Calculated properties

H<sub>i</sub> diffusion in tungsten mononitride [Pm-3m] (rate-limiting transition state for 3D diffusion, H with 3 N and 3 W neighbors) was studied in r2SCAN meta-GGA, where its shortest H-N interatomic distance equals 1.74 Å, its shortest H-W interatomic distance equals 1.94 Å, its distance from H to the nearest ideal N lattice site equals 1.71 Å and its jump length λ of the hydrogen atom equals 3.14 Å.